Calculated properties

Compound	Symmetry	Functional	Energy of formation [eV per atom]	lab value
cadmium telluromolybdate	P-42₁m, tetragonal	DFT (PBE)	-1.51	-
long-period superstructure ε-Cu₃Sn	-	HSE06, corrected for spin-orbit coupling	-0.05	Cu3Sn (ε): formation enthalpy -31 kJ/mol (298 K)